We ran HSE06 on Fe on Ti's site in anatase TiO2 (space group I41/amd) (in its lowest form at each charge) (remark: not checked against measurements) and found that its charge-state transition level (-1/-2) referenced to the VBM is 3.69 eV, its pressure coefficient of ε(-1/-2) − E_V is 23 meV/GPa and its pressure coefficient of the energy separation from the (-1/-2) level up to the CBM is -24 meV/GPa.